{"formula": "Sc2BiO(100) surface", "sg": "#129", "case": "thickness t = 10.5 Å", "xc": "SevenNet-l3i5 (machine-learned potential)", "surface energy per unit area [J m-2]": 0.75}
{"formula": "Ni2AgIn2(11-20) surface", "sg": "#156", "case": "thickness t = 8.6 Å", "xc": "PET-OMat-S (machine-learned potential)", "surface energy per unit area [J m-2]": 0.91}
{"formula": "InGa4As5(100) surface", "sg": "#119", "case": "thickness t = 4.1 Å", "xc": "HSE06", "surface energy per unit area [J m-2]": 0.49}
{"formula": "ZrNi5B2(100) surface", "sg": "#71", "case": "thickness t = 5.1 Å", "xc": "HSE06", "remark": "doubtful: it includes the strain energy of another functional's geometry", "surface energy per unit area [J m-2]": 2.52}
{"formula": "Ca3Pd2Ga3Ge(10-10) surface", "sg": "#189", "case": "thickness t = 18.8 Å", "xc": "PET-OMAD-S (machine-learned potential)", "surface energy per unit area [J m-2]": 0.91}
{"formula": "NiV2S4", "sg": "C2/m", "case": "(001) surface, 5.2 Å film", "xc": "AM05", "remark": "doubtful: it includes the strain energy of another functional's geometry", "surface energy per unit area [J m-2]": 1.57}
{"formula": "ZrCu2Ga", "sg": "P63/mmc", "case": "(10-10) surface, 7.2 Å film", "xc": "HSE06", "remark": "doubtful: it includes the strain energy of another functional's geometry", "surface energy per unit area [J m-2]": 2.09}
{"formula": "BaPdSbO6(11-20) surface", "sg": "#149", "case": "thickness t = 7.9 Å", "xc": "r²SCAN", "surface energy per unit area [J m-2]": 1.13}
{"formula": "AgBS2(001) surface", "sg": "#15", "case": "thickness t = 9.2 Å", "xc": "r²SCAN", "surface energy per unit area [J m-2]": 0.32}
{"formula": "TaSiC2(010) surface", "sg": "#8", "case": "thickness t = 8.1 Å", "xc": "PET-OMat-S (machine-learned potential)", "surface energy per unit area [J m-2]": 1.69}
{"formula": "MnAlSi", "sg": "I4mm", "case": "(110) surface, 6.4 Å film", "xc": "PET-OMat-S (machine-learned potential)", "surface energy per unit area [J m-2]": 1.70}
{"formula": "Mg2Pt(101) surface", "sg": "#140", "case": "thickness t = 10.5 Å", "xc": "LDA", "remark": "doubtful: it includes the strain energy of another functional's geometry", "surface energy per unit area [J m-2]": 1.31}
{"formula": "Cu3Si", "sg": "Pm-3m", "case": "(111) surface, 10.4 Å film", "xc": "r²SCAN+rVV10", "remark": "doubtful: it includes the strain energy of another functional's geometry", "surface energy per unit area [J m-2]": 1.49}
{"formula": "NiCu2Sn4(10-11) surface", "sg": "#166", "case": "thickness t = 10.8 Å", "xc": "HSE06", "remark": "doubtful: it includes the strain energy of another functional's geometry", "surface energy per unit area [J m-2]": 0.72}
{"formula": "Pt6Ni2Al(001) surface", "sg": "#12", "case": "thickness t = 7.7 Å", "xc": "r²SCAN+rVV10", "remark": "doubtful: it includes the strain energy of another functional's geometry", "surface energy per unit area [J m-2]": 2.71}
{"formula": "Y3Cu(110) surface", "sg": "#123", "case": "thickness t = 9.8 Å", "xc": "GGA-PBEsol", "surface energy per unit area [J m-2]": 1.05}